Simulation summary

Li3BS3 (space group Pnma) by DFT-r2SCAN → bulk modulus 28 GPa
antiperovskite Ti3AlN by DFT-PBEsol → bulk modulus 175 GPa
Magnéli phase tetravanadium heptoxide by DFT-r2SCAN → bulk modulus 215 GPa
Sc6MnBi2 (space group P-62m) by DFT-r2SCAN → bulk modulus 62 GPa